- GdAu<sub>2</sub>Si<sub>2</sub> in I4/mmm: DFT-r2SCAN interband imaginary permittivity ε″ at 3 eV 16, interband imaginary permittivity ε″ at 5 eV 7.5
- Cu<sub>2</sub>PdTe<sub>2</sub>Se in C2/m: DFT-r2SCAN interband imaginary permittivity ε″ at 3 eV 4.1, interband imaginary permittivity ε″ at 5 eV 6.5
- UIrSi3 in I4mm: DFT-r2SCAN interband imaginary permittivity ε″ at 0.5 eV 62, interband imaginary permittivity ε″ at 0.75 eV 48, interband imaginary permittivity ε″ at 1 eV 27, interband imaginary permittivity ε″ at 1.25 eV 23, interband imaginary permittivity ε″ at 1.5 eV 21, interband imaginary permittivity ε″ at 2 eV 21
- Ni<sub>3</sub>Cu<sub>4</sub>Ge<sub>2</sub> in P-62m: DFT-r2SCAN interband imaginary permittivity ε″ at 0.5 eV 107, interband imaginary permittivity ε″ at 0.75 eV 77, interband imaginary permittivity ε″ at 1 eV 45, interband imaginary permittivity ε″ at 1.25 eV 32, interband imaginary permittivity ε″ at 1.5 eV 24, interband imaginary permittivity ε″ at 2 eV 15